We ran PBEsol on AgSSbSe in No. 160 and found that its energy of formation is -0.19 eV/atom.